Computed values

Within PBEsol+DMFT, C2MnMo3Sn2 (#156) is found to have a largest paramagnetic-state d-shell local moment at long times of 2.025 μB and a largest instantaneous d-shell moment m_inst of 2.722 μB.
Within PBEsol+DMFT, NbO4W (#65) is found to have a largest paramagnetic-state d-shell local moment at long times of 0.142 μB, a largest instantaneous d-shell moment m_inst of 1.464 μB and a quasiparticle mass enhancement 1/Z of 1.068.
Within PBEsol+DMFT, hexagonal nickel nitride (-1% [11-20] uniaxial strain) is found to have a largest paramagnetic-state d-shell local moment at long times of 0.099 μB, a largest instantaneous d-shell moment m_inst of 1.073 μB and a quasiparticle mass enhancement 1/Z of 1.541.
Within PBEsol+DMFT, Co4MoPt (#216) (+3% (001) biaxial strain) is found to have a largest paramagnetic-state d-shell local moment at long times of 0.547 μB, a largest instantaneous d-shell moment m_inst of 1.810 μB and a quasiparticle mass enhancement 1/Z of 1.766.
Ni3Sb2 (Ibam) was studied in PBEsol+DMFT, where its largest paramagnetic-state d-shell local moment at long times equals 0.046 μB, its largest instantaneous d-shell moment m_inst equals 0.976 μB and its quasiparticle mass enhancement 1/Z equals 1.287.
Within PBEsol+DMFT, MnFe4Co4Ni (P4mm) is found to have a largest paramagnetic-state d-shell local moment at long times of 1.738 μB, a largest instantaneous d-shell moment m_inst of 2.383 μB and a quasiparticle mass enhancement 1/Z of 2.841.
Within PBEsol+DMFT, CoPt4 (#139) (+1.6% biaxial (001) strain at constant perpendicular cell length) is found to have a largest paramagnetic-state d-shell local moment at long times of 1.472 μB, a largest instantaneous d-shell moment m_inst of 1.854 μB and a quasiparticle mass enhancement 1/Z of 2.231.
MnCu5As (P4/mmm) (at 10 GPa) was studied in PBEsol+DMFT, where its largest paramagnetic-state d-shell local moment at long times equals 3.553 μB and its largest instantaneous d-shell moment m_inst equals 3.675 μB.
LaNi7O12 (#204) (at 3 gigapascals) was studied in PBEsol+DMFT, where its largest paramagnetic-state d-shell local moment at long times equals 1.113 μB and its largest instantaneous d-shell moment m_inst equals 1.431 μB.
Within PBEsol+DMFT, Co7Cr (#187) is found to have a largest paramagnetic-state d-shell local moment at long times of 0.601 μB, a largest instantaneous d-shell moment m_inst of 2.101 μB and a quasiparticle mass enhancement 1/Z of 1.748.
Within PBEsol+DMFT, CoGeRuZr (#215) is found to have a largest paramagnetic-state d-shell local moment at long times of 0.599 μB, a largest instantaneous d-shell moment m_inst of 1.476 μB and a quasiparticle mass enhancement 1/Z of 1.840.
Within PBEsol+DMFT, CoFeIr2 (#59) (+1% (001) biaxial strain) is found to have a largest paramagnetic-state d-shell local moment at long times of 1.401 μB, a largest instantaneous d-shell moment m_inst of 2.201 μB and a quasiparticle mass enhancement 1/Z of 2.241.
Within PBEsol+DMFT, FeMo (#221) is found to have a largest paramagnetic-state d-shell local moment at long times of 1.561 μB and a largest instantaneous d-shell moment m_inst of 2.168 μB.
Within PBEsol+DMFT, VMnAl2 (P4/mmm) (-1.5% biaxial strain in the (001) plane) is found to have a largest paramagnetic-state d-shell local moment at long times of 2.380 μB and a largest instantaneous d-shell moment m_inst of 2.828 μB.
MoNb2W (#225) was studied in PBEsol+DMFT, where its largest paramagnetic-state d-shell local moment at long times equals 0.066 μB, its largest instantaneous d-shell moment m_inst equals 1.747 μB and its quasiparticle mass enhancement 1/Z equals 1.061.
spinel nickel germanate was studied in PBEsol+DMFT, where its largest paramagnetic-state d-shell local moment at long times equals 1.871 μB and its largest instantaneous d-shell moment m_inst equals 1.906 μB.
Within PBEsol+DMFT, Ti5RuFe4 (P4/mmm) is found to have a largest paramagnetic-state d-shell local moment at long times of 0.119 μB, a largest instantaneous d-shell moment m_inst of 1.657 μB and a quasiparticle mass enhancement 1/Z of 1.256.
Fe3Ni5 (#123) was studied in PBEsol+DMFT, where its largest paramagnetic-state d-shell local moment at long times equals 2.247 μB and its largest instantaneous d-shell moment m_inst equals 2.597 μB.
Within PBEsol+DMFT, B27 iron monoboride is found to have a largest paramagnetic-state d-shell local moment at long times of 0.911 μB, a largest instantaneous d-shell moment m_inst of 1.911 μB and a quasiparticle mass enhancement 1/Z of 2.305.
Sc2PdSb3 (P-4m2) was studied in PBEsol+DMFT, where its largest paramagnetic-state d-shell local moment at long times equals 0.011 μB, its largest instantaneous d-shell moment m_inst equals 0.697 μB and its quasiparticle mass enhancement 1/Z equals 1.004.
As2GaNi7 (#139) (+1% (001) biaxial strain) was studied in PBEsol+DMFT, where its largest paramagnetic-state d-shell local moment at long times equals 0.081 μB, its largest instantaneous d-shell moment m_inst equals 0.999 μB and its quasiparticle mass enhancement 1/Z equals 1.404.
Within PBEsol+DMFT, CrMoP8 (#5) is found to have a largest paramagnetic-state d-shell local moment at long times of 0.132 μB, a largest instantaneous d-shell moment m_inst of 1.837 μB and a quasiparticle mass enhancement 1/Z of 1.145.
VFeCoPt (Pmmm) was studied in PBEsol+DMFT, where its largest paramagnetic-state d-shell local moment at long times equals 0.861 μB, its largest instantaneous d-shell moment m_inst equals 1.999 μB and its quasiparticle mass enhancement 1/Z equals 1.811.
FeRuZn6 (Cmcm) (+2.25% shear strain between [010] and [001]) was studied in PBEsol+DMFT, where its largest paramagnetic-state d-shell local moment at long times equals 1.843 μB and its largest instantaneous d-shell moment m_inst equals 2.151 μB.